- CaCuBi (P6_3mc, #186), (10-10) surface, 8.0 Å film: r2SCAN meta-GGA surface energy 0.8 J/m²